Task: estimate the HSE result for fluorine replacing oxygen (F_O) in alpha-alumina (charge -1, F relaxed off the site, like an interstitial beside a vacancy).
Answer: distance from F to Al (the 4th nearest Al among the neighbors of F and of its starting site) 2.89 Å and stretching force constant between F and Al (the 4th nearest Al among the neighbors of F and of its starting site) 0.7 eV/Å²